Simulation summary

| compound | functional | remark | result |
|---|---|---|---|
| lone Ta adatom at a square-microfaceted A step on Ti(0001) | r²SCAN+rVV10 | this method missed its lab check on barriers; the adatom is metastable, as it's lower once it enters or rearranges the surface; it may sink or react before it hops | ledge diffusion barrier, hopping at the foot of the step 0.600 eV; step-descent barrier by hopping, from the upper step edge 0.484 eV; descent saddle-point energy for the exchange mechanism, relative to the upper-edge adsorption site 0.328 eV |
| isolated Al adatom at a close-packed step edge of V(110) | RPBE | the same calculation in r2SCAN+rVV10 missed its lab check on barriers | ledge diffusion barrier, hopping at the foot of the step 0.227 eV; step-descent barrier by hopping, from the upper step edge 0.989 eV; descent saddle-point energy for the exchange mechanism, relative to the upper-edge adsorption site 0.155 eV |
| a single Ir adatom at a close-packed step of Al(100) | DFT-PBEsol | the same calculation in r2SCAN+rVV10 missed its lab check on barriers; the adatom is metastable, as it's lower once it enters or rearranges the surface; it may sink or react before it hops | ledge diffusion barrier, hopping at the foot of the step 0.928 eV |